At the HISS level, an interstitially incorporated O$_{2}$ molecule in amorphous gallium-zinc oxide (Ga:Zn molar ratio of 5:1) (remark: a learned potential made the glass; not checked against measurements, and a related check on crystals missed) shows a site-to-site standard deviation of the 0/-2 thermodynamic transition level (sites beside voids) of 0.13 eV, a site-to-site standard deviation of the 0/-1 thermodynamic transition level (sites beside voids) of 0.19 eV and a site-to-site standard deviation of the -1/-2 thermodynamic transition level (sites beside voids) of 0.15 eV.

According to ωB97M-V/SMD//B3LYP-D4, NH$_{3}$-assisted hydrolysis of the Si–N bond in the silicon oxynitride cluster model Si(OSiH$_{3}$)$_{2}$(NH$_{2}$)-NHSiH$_{3}$ in aqueous solution (plus 3 explicit H2O, etchant conc. 1 M, proceeding associatively) (remark: this method missed its lab check; probably overstates the barrier, as another protonated group would leave first; ωB97M-V's Si-N barriers are far below those from measured etch rates) has a ΔE‡_elec(gas) contribution to ΔG‡ (25 °C) of 96.1 kJ/mol, a solvation contribution to the Gibbs free energy of activation (implicit solvent, 25 °C) of -26.3 kJ/mol, a zero-point vibrational energy (ZPVE) contribution to the Gibbs energy of activation at 25 °C of -14.8 kJ/mol, a thermal enthalpy term in the activation free energy at 25 °C of 1.2 kJ/mol and a −TΔS contribution to ΔG‡ at 25 °C of -5.3 kJ/mol.

At the r2SCAN-D4/SMD//B3LYP-D4 level, the wet-etch step in which HF in water breaks the Ta-O bond of the Ta$_{2}$O$_{5}$ cluster model TaO(OH)$_{2}$-OTaO(OH)$_{2}$ (2 additional explicit waters, etchant concentration 1 mol/L, via initial coordination of the entering group to the metal) (remark: this method missed its lab check; the vibrations don't confirm a saddle; the metal has fewer neighbors than in many solids, so may react far more easily than its film; the metal may hold too few waters; ωB97M-V's barriers on metals are below measured ones; forms with a further bridge, which can be much lower, were left out) shows a Gibbs free energy barrier at 25 °C (largest rise from the reactants or any preceding minimum) of 65.7 kJ/mol and a log10 of the per-bond transition state theory rate in s⁻¹ at 25 °C in 1 M etchant of 1.3.

At the HSE06 level, S substituting for P complexed with a Ga vacancy in zinc-blende GaP (space group F$\bar{4}$3m) (ground-state structure at each charge state q) (remark: the spin is unsure; not checked against measurements) shows a lowest principal elastic dipole moment at charge 0 (positive sign: defect expands the lattice) of -6.9 eV, a median of the three elastic dipole tensor eigenvalues for the defect with charge 0 (positive when the crystal tends to expand) of -6.9 eV and a largest eigenvalue of the defect force-dipole tensor at charge 0 (positive when the defect expands the lattice) of 1.2 eV.

According to rev-vdW-DF2, the loss of one H atom from adsorbed CH$_{3}$OH to the Ru(0001) surface, leaving CH$_{3}$O* and H*, at a CH$_{2}$CHCH$_{2}$ precoverage of 2.9 per nm² (cell cross-section 1.02 nm^2) (remark: this method missed its lab check on clean surfaces' barriers) has an activation energy from the adsorbed reactant of 0.53 eV and a reverse barrier height, E$_{b}$,rev, from products at infinite separation on the surface of 1.28 eV.

At the r2SCAN level, Mo transport along the coincidence interface of Ru(0001) with TiN(111), N-terminated (near-coincidence 16:13 cell, rotated through 13.9°, TiN layer under 0.3% and 0.3% in-plane strain) (remark: this method missed its lab check; an idealized interface) shows an E$_{a}$ along [2$\bar{1}$$\bar{1}$0], with any defect formation energy included of 3.39 eV, an E$_{a}$ along [01$\bar{1}$0], with any defect formation energy included of 3.39 eV, an activation energy difference relative to bulk diffusion, along the easiest direction of -1.87 eV and a lowest grain-boundary diffusion activation energy relative to bulk, including the segregation energy of -2.87 eV.

According to rev-vdW-DF2, an ordered monolayer of the sulfonic acid C18H38O3S (R-SO3H → RSO3* + H*, R = octadecyl, H* on a surface anion) on adsorbate-free GaN(10$\bar{1}$0) (areal density 4.06 nm⁻², 2-molecule supercell) (remark: this kind of calculation missed its lab check; such tilts were far too large) has an average chain tilt angle with respect to the surface normal of 45.5 degrees.

At the r2SCAN ΔSCF level, a Zn atom (neighbours O at 1.91, 1.96, 2.02 and 2.08 Å; nearest metal Ga at 2.80 Å) in a-InGaZnO (In:Ga:Zn = 1:4:1) (non-defective cell, melt-quench realization 7) (remark: not checked against measurements; a learned potential made the glass) shows a Zn 2p binding energy relative to the average for zinc in the defect-free film of 0.29 eV.

According to HSE06 ΔSCF on r2SCAN geometries, Lu substituting for Hf complexed with F in an interstitial position in baddeleyite-type HfO$_{2}$ (charge -2, atom: F with 2 Hf at 2.18 to 2.26 Å, 7 O at 2.31 to 2.79 Å and 1 Lu at 2.44 Å, part of the defect) (remark: such values missed their lab check, which had only other elements) has a ΔE$_{B}$(F 1s) relative to F_O (q = +1) of -2.40 eV.

According to rev-vdW-DF2, an ordered monolayer of the amine C4H11N (R-NH2 → RNH2*, R = butyl) on bare rutile GeO2(110) (4.2 molecules per nm², 3 per cell) (remark: this kind of calculation missed its lab check; sensitive to the slab's thickness; not every molecule is bonded to the surface) has a monolayer height, measured from the uncoated surface's highest atom to the molecules' highest atom with H omitted of 4.8 Å.

According to r2SCAN+rVV10, initially bare W(110), after adsorbing 10.6 S per nm² (0.85 nm² cell) (remark: this method missed its lab check on level shifts) has a work function Φ of 5.05 eV and a change in work function from the unmodified surface of 0.11 eV.

At the r2SCAN level, an additional H atom in a-Cu$_{60}$Zr$_{40}$ (in one cell, at the highest saddle of the easiest endless path, with nearby atoms Cu 1.67, Zr 2.07, Zr 2.14, Zr 2.33 Å away) (remark: a learned potential made the glass) shows a ν$_{imag}$ of H, frozen host, lowest of three modes of 353 1/cm, a frequency of the second-lowest of the three hydrogen vibrational modes with the host held fixed of 987 1/cm and a ν$_{max}$ of the three H modes (host fixed) of 1319 1/cm.